First-principles data

tetragonal AlBAs2 [P-4m2], C-for-B substitution, site fraction 1/8
functional: MN15-L
remark: doubtful: the moment doesn't fit the electron count, so bands are partly filled on this k-mesh
net spin magnetization integrated over the cell: 0.556 μ_B
largest atomic spin magnetic moment: 0.030 μ_B

(110) tetragonal Ba2Sr2Zn surface [I4/mmm], 8.7 Å slab
functional: HSE06
D(E) averaged from about 0.2 eV below to about 0.2 eV above E_F: 1.056 states/eV per atom

rhombohedral NaLiMn2Cl6 [R3]
functional: PBEsol
magnetization M: 1.00 μ_B/atom

Cu2SbTe3 [Cc], (010) surface, 14.7 Å film
functional: mBEEF
vacuum work function: 5.23 eV

tetragonal Yb4H4Br3Cl [I4mm]
functional: r²SCAN
Debye temperature from elastic constants: 198.1 K

orthorhombic Rb2Ag2HfTe4 [C222]
functional: PET-OMat-S (machine-learned potential)
maximum phonon frequency at Γ (simulation cell): 184.0 cm-1

Ca2MgCu4Si3 [C222]
functional: PBEsol
D(E) averaged from about 0.4 eV below to about 0.4 eV above E_F: 0.407 states/eV per atom

tetragonal BaLa5S8 [I-4], neutral Ba on the La site (site 1 of 2), supercell of 28 atoms
functional: r²SCAN
D(E) averaged from about 0.4 eV below to about 0.4 eV above E_F: 0.558 states/eV per atom

(010) monoclinic Ni3CuSn3 surface [Cm], 8.1 Å slab
functional: r2SCAN+rVV10
D(E) averaged from about 0.2 eV below to about 0.2 eV above E_F: 0.602 states/eV per atom

orthorhombic Na3TlI4 [Cmmm]
functional: r²SCAN
cell parameter a: 9.439 angstrom
lattice parameter b: 13.28 angstrom
c: 4.656 angstrom

rhombohedral Rb2InBiI6 [R3], Br-for-I substitution (site 2 of 2), site fraction 1/24
functional: HSE06
substitutional energy: -0.39 eV

cubic VMn2As [Fm-3m], P-for-As substitution, site fraction 1/8
functional: HLE17
D(E) averaged from about 0.4 eV below to about 0.4 eV above E_F: 0.351 states/eV per atom

monoclinic Ta2RuCN2 [Pm]
functional: r²SCAN
volume: 11.5 A^3/atom

tetragonal HgZn4Te5 [I-4m2]
functional: HSE06
calculated minimum direct band gap: 1.534 eV

(010) monoclinic Cd3Se2Te surface [Cc], 11.4 Å slab
functional: vdW-DF-cx
remark: doubtful: it includes the strain energy of another functional's geometry
surface energy: 0.35 J m⁻²

tetragonal Sc3Ru2Ir [P4/mmm], neutral Ru vacancy defect, 24-atom simulation cell, with respect to the elemental phases
functional: PET-OMat-S (machine-learned potential)
formation enthalpy: 0.93 eV

monoclinic AlGaS2Se [Cc]
functional: r²SCAN
enthalpy of formation: -0.98 eV atom⁻¹

HgTlCl, (100) surface slab, thickness t ≈ 9 Å (ordered-cell indices)
functional: r²SCAN
ionization potential: 5.44 eV

orthorhombic Sr6SnGeO2 [Imm2]
functional: vdW-DF-cx
remark: doubtful: it includes the strain energy of another functional's geometry
mixing enthalpy with respect to Imma Sr3GeO and Imma Sr3SnO: 6.882 meV per atom

Hf3Si2 [P4/mbm], Li substituting for Si, 1 in 12
functional: PBEsol
D(E) averaged from about 0.4 eV below to about 0.4 eV above E_F: 0.708 states/eV per atom

orthorhombic MgPd3O6 [Cmmm], Li-for-Mg substitution, site fraction 1/4
functional: r²SCAN
remark: doubtful
net spin magnetization integrated over the cell: 0.068 μ_B
largest atomic spin magnetic moment: 0.014 μ_B

SrAuAl6 [P4/mmm]
functional: PBEsol
volume: 20.1 A^3/atom

orthorhombic Mg3IrCu [Cmcm]
functional: PET-OMAD-S (machine-learned potential)
volume: 16.1 A^3/atom

monoclinic Na2TlFeO4 [P2/m], Hf-for-Tl substitution, site fraction 1/4
functional: optPBE-vdW
calculated largest eigenvalue gap in the neighborhood of the Fermi level: 0.388 eV
calculated E_LUMO − E_HOMO: 0.000 eV

trigonal BiSb5Se2Te7 [P3m1], As-for-Se substitution (3-fold site), site fraction 1/6
functional: HSE06+D3(BJ)
calculated largest eigenvalue gap in the neighborhood of the Fermi level: 0.404 eV
calculated E_LUMO − E_HOMO: 0.000 eV

monoclinic In2Sb2Se3Te3 [C2/m], two-dimensional structure, 1L nanosheet
functional: PET-OMat-S (machine-learned potential)
remark: doubtful: it includes the strain energy of another functional's geometry
enthalpy of formation: -0.26 eV atom⁻¹

MgGa2SnO6 [R3]
functional: HSE06
calculated largest eigenvalue gap in the neighborhood of the Fermi level: 4.256 eV
calculated E_LUMO − E_HOMO: 4.256 eV

BiIn2SbTe6 [Pm], sheet, 1 layer
functional: r2SCAN+D4
enthalpy of formation: -0.24 eV atom⁻¹

rhombohedral CaSn2Bi2 [R-3m]
functional: r²SCAN
enthalpy of formation: -0.31 eV atom⁻¹

tetragonal LaRhNiSnAs [P4/nmm]
functional: PBEsol
enthalpy of formation: -0.83 eV atom⁻¹

KNaSmNbO5 [P4/nmm]
functional: HSE06
remark: doubtful
calculated largest eigenvalue gap in the neighborhood of the Fermi level: 2.686 eV

cubic Li4HF3 [Pm-3m], neutral F vacancy defect, supercell of 32 atoms
functional: LDA
net spin magnetization integrated over the cell: 1 μ_B
largest atomic spin magnetic moment: 0.029 μ_B